Computed values

* Ga4Si3P3N13 (P-43n): fully quasi-harmonic phonons in HSE06 (with r2SCAN's k-mesh correction) mean linear thermal expansion at 300 K in the full quasi-harmonic approximation by HSE06 2.6 10⁻⁶/K
* N5OPSi3 (P1, No. 1): fully quasi-harmonic phonons in HSE06 (with r2SCAN's k-mesh correction) mean linear thermal expansion at 300 K in the full quasi-harmonic approximation by HSE06 1.1 10⁻⁶/K
* epsilon1-Cu3Ge (Pmmn): fully quasi-harmonic phonons in HSE06 (with r2SCAN's k-mesh correction) mean linear thermal expansion at 300 K in the full quasi-harmonic approximation by HSE06 24.4 10⁻⁶/K
* Ga4N12P3SbSi3 (P-43n, No. 218): fully quasi-harmonic phonons in HSE06 (with r2SCAN's k-mesh correction) mean linear thermal expansion at 300 K in the full quasi-harmonic approximation by HSE06 2.0 10⁻⁶/K
* BeGeN2 (I-42d, No. 122): fully quasi-harmonic phonons in HSE06 (with r2SCAN's k-mesh correction) mean linear thermal expansion at 300 K in the full quasi-harmonic approximation by HSE06 3.7 10⁻⁶/K
* F2Ni (Pbcn, No. 60): HSE mean linear thermal expansion at 300 K in the full quasi-harmonic approximation by HSE06 11.1 10⁻⁶/K, share of the positive part of the expansion at 300 K that modes with a negative Grüneisen parameter cancel, by HSE06 1 %, lowest thermal expansion in any direction at 300 K by HSE06 8.2 10⁻⁶/K, highest thermal expansion in any direction at 300 K by HSE06 13.2 10⁻⁶/K, spread of the thermal expansion among the three axes at 300 K by HSE06 5.0 10⁻⁶/K; vs lab value: F2Ni (rutile, P42/mnm): linear thermal expansion coefficient = 9 10⁻⁶/K (along c, 298 K)
* B2MoO9Pr2 (P-1, No. 2): fully quasi-harmonic phonons in HSE06 (with r2SCAN's k-mesh correction) mean linear thermal expansion at 300 K in the full quasi-harmonic approximation by HSE06 8.9 10⁻⁶/K
* B6Mg4O12Te (I-43m, No. 217): fully quasi-harmonic phonons in HSE06 (with r2SCAN's k-mesh correction) mean linear thermal expansion at 300 K in the full quasi-harmonic approximation by HSE06 2.6 10⁻⁶/K
* FeSi-type OsSi (P2_13, No. 198): fully quasi-harmonic phonons in HSE06 (with r2SCAN's k-mesh correction) mean linear thermal expansion at 300 K in the full quasi-harmonic approximation by HSE06 4.1 10⁻⁶/K
* Mg4CdS5 (I4/m): fully quasi-harmonic phonons in HSE06 (with r2SCAN's k-mesh correction) mean linear thermal expansion at 300 K in the full quasi-harmonic approximation by HSE06 18.1 10⁻⁶/K
* chalcopyrite MgSiAs2 (I-42d): fully quasi-harmonic phonons in HSE06 (with r2SCAN's k-mesh correction) mean linear thermal expansion at 300 K in the full quasi-harmonic approximation by HSE06 4.5 10⁻⁶/K
* CoLaO6Te (P6_322, No. 182): fully quasi-harmonic phonons in HSE06 (with r2SCAN's k-mesh correction) mean linear thermal expansion at 300 K in the full quasi-harmonic approximation by HSE06 4.1 10⁻⁶/K
* 3R-CuGaO2: fully quasi-harmonic phonons in HSE06 (with r2SCAN's k-mesh correction) mean linear thermal expansion at 300 K in the full quasi-harmonic approximation by HSE06 7.1 10⁻⁶/K
* delafossite CuO2Sc (R-3m, No. 166): fully quasi-harmonic phonons in HSE06 (with r2SCAN's k-mesh correction) mean linear thermal expansion at 300 K in the full quasi-harmonic approximation by HSE06 5.0 10⁻⁶/K
* CaO3Pd (Cmcm, No. 63): fully quasi-harmonic phonons in HSE06 (with r2SCAN's k-mesh correction) mean linear thermal expansion at 300 K in the full quasi-harmonic approximation by HSE06 8.3 10⁻⁶/K
* cation-ordered wurtzite N4WZn3: fully quasi-harmonic phonons in HSE06 (with r2SCAN's k-mesh correction) mean linear thermal expansion at 300 K in the full quasi-harmonic approximation by HSE06 5.6 10⁻⁶/K